Calculated properties

* α-cristobalite SiO$_{2}$(101) with a single-silanol density of 4.9 nm⁻², band of the C-O stretch of CO bonded to Ru (the lower in wavenumber of 2 such; one mode per cell) at the reacting site before the step O-Ru(C5H5)(CO)2* + H2O → O-Ru(OH)(CO)2* + CpH (earlier: RuCpEt(CO)2 binds at O-H and loses Et as C2H6), cell covering 1.6 square nanometres: r2SCAN+rVV10 mean length of the stretching bonds 1.151 Å, Cartesian force constant between the bond's two atoms (along the bond) 100.0 eV/Å²